DFT-r2SCAN gives a (11-20)-oriented surface of rhombohedral Zn4SSe3 [R3m, rhombohedral] (5.9 Å film) (remark: doubtful: it includes the strain energy of another functional's geometry) a γ_surf of 0.47 J/m2.
PBEsol+U gives a (010)-oriented surface of orthorhombic NaCoF4 [Cmmm, orthorhombic] (3.6 Å film) a γ_surf of 0.26 J/m2.
DFT-PBE gives the (010) surface of CsRbLu2Se4 [C2/m] (6.3 Å film) a γ_surf of 0.51 J/m2.
DFT-PBE gives a (110)-oriented surface of orthorhombic PdPtS2 [Pmm2, orthorhombic] (12.1 Å film) (remark: doubtful: it includes the strain energy of another functional's geometry) a γ_surf of 0.66 J/m2.
WC gives the (100) surface of W2MoSi6 [C2/m] (15.6 Å film) (remark: doubtful: it includes the strain energy of another functional's geometry) a γ_surf of 2.71 J/m2.
DFT-r2SCAN gives a (100)-oriented surface of monoclinic NbW2CN2 [C2, monoclinic] (9.1 Å film) a γ_surf of 3.21 J/m2.
WC gives a (110)-oriented surface of cubic TaNb3 [Fm-3m, cubic] (11.6 Å film) (remark: doubtful: it includes the strain energy of another functional's geometry) a γ_surf of 2.37 J/m2.
PBE+U predicts that the (110) surface of zinc-blende CuCl [F-43m] (5.6 Å film) (remark: doubtful: it includes the strain energy of another functional's geometry) has a γ_surf of 0.05 J/m2.
PET-OMAD-S (machine-learned potential) gives a (100)-oriented surface of orthorhombic GeSiO4 [Pmn21, orthorhombic] (7.0 Å film) a γ_surf of 2.42 J/m2.
DFT-PBE predicts that the (001) surface of FeB-type HfSi [Pnma] (10.4 Å film) (remark: doubtful: it includes the strain energy of another functional's geometry) has a γ_surf of 2.32 J/m2.
DFT (LDA) gives the (100) surface of ZrTi2N3 [C2/m] (13.0 Å film) (remark: doubtful: it includes the strain energy of another functional's geometry) a γ_surf of 1.54 J/m2.
DFT (LDA) predicts that the (110) surface of LaOF [F-43m] (4.1 Å film) (remark: doubtful: it includes the strain energy of another functional's geometry) has a γ_surf of 0.83 J/m2.
DFT-PBEsol gives a (11-20)-oriented surface of rhombohedral strontium subnitride [R-3m, rhombohedral] (3.8 Å film) a γ_surf of 0.45 J/m2.
DFT-PBE gives a (100)-oriented surface of tetragonal BVS4 [I-4, tetragonal] (10.1 Å film) (remark: doubtful: it includes the strain energy of another functional's geometry) a γ_surf of 0.22 J/m2.
DFT-r2SCAN gives a (11-20)-oriented surface of trigonal MoSi3C4 [P3m1, trigonal] (7.7 Å film) (remark: doubtful: it includes the strain energy of another functional's geometry) a γ_surf of 2.43 J/m2.
MACE-MPA-0 (machine-learned potential) predicts that a (111)-oriented surface of bcc iron (9.8 Å film) has a γ_surf of 2.70 J/m2. In the lab, Fe (Im-3m) shows a mean surface energy of 2.1 J/m² (generally measured just below the melting point).
DFT-PBEsol gives the (11-20) surface of Nb2CN [P3m1] (8.1 Å film) a γ_surf of 1.70 J/m2.
DFT-PBE gives a (10-10)-oriented surface of wurtzite cadmium selenide (3.7 Å film) (remark: doubtful: it includes the strain energy of another functional's geometry) a γ_surf of 0.19 J/m2.
SevenNet-l3i5 (machine-learned potential) gives a (0001)-oriented surface of hexagonal Fe3Ge [P63/mmc, hexagonal] (8.1 Å film) a γ_surf of 1.13 J/m2.
DFT-PBEsol gives a (001)-oriented surface of B1 lead selenide (15.3 Å film) a γ_surf of 0.26 J/m2.
DFT-r2SCAN predicts that a (001)-oriented surface of cubic lutetium nitride [Fm-3m, cubic] (11.8 Å film) (remark: doubtful: it includes the strain energy of another functional's geometry) has a γ_surf of 1.34 J/m2.
DFT-PBE predicts that a (100)-oriented surface of monoclinic Mg2ZnO3 [C2/m, monoclinic] (6.4 Å film) has a γ_surf of 0.75 J/m2.
r²SCAN+rVV10 gives a (110)-oriented surface of zinc-blende gallium bismuthide (6.7 Å film) (remark: doubtful: it includes the strain energy of another functional's geometry) a γ_surf of 0.53 J/m2.
DFT-PBEsol predicts that a (11-20)-oriented surface of rhombohedral BiGaO3 [R3c, rhombohedral] (8.3 Å film) has a γ_surf of 1.04 J/m2.